DFT results

parallel bilayer of BN in Ab Ab stacking, biaxially strained by +2%, stacking written from the bottom layer up, anion sites capitalized by rev-vdW-DF2 (remark: not checked against measurements; sensitive to the choice of valence shells) -> energy relative to Ab Bc stacking 27.98 meV per unit cell, vdW gap d_vdW (atomic plane to atomic plane) 3.584 Å